## monoclinic Cs4GaAlBi4 in P2_1/m, #11, element: Cs
r²SCAN, harmonic results
lowest optical phonon at Γ (negative if imaginary) by r2SCAN: 22 cm⁻¹
highest phonon at Γ without the LO shift by r2SCAN: 325 cm⁻¹
lowest phonon among the waves that double the cell (negative if imaginary) by r2SCAN: 13 cm⁻¹
most imaginary phonon (negative, or 0 if there is none) by r2SCAN: 0 cm⁻¹
top of the phonon spectrum by r2SCAN: 326 cm⁻¹
mean phonon frequency by r2SCAN: 83 cm⁻¹

## hexagonal MgSi12C12 in P-6m2, #187
r²SCAN, harmonic results
lowest optical phonon at Γ (negative if imaginary) by r2SCAN: 26 cm⁻¹
highest phonon at Γ without the LO shift by r2SCAN: 968 cm⁻¹
lowest phonon among the waves that double the cell (negative if imaginary) by r2SCAN: -22 cm⁻¹
most imaginary phonon (negative, or 0 if there is none) by r2SCAN: -22 cm⁻¹
top of the phonon spectrum by r2SCAN: 968 cm⁻¹